{"compound": "monoclinic ScYN2", "space_group": "C2", "method": "PBE", "mean atomic volume [Å3/atom]": 13.2}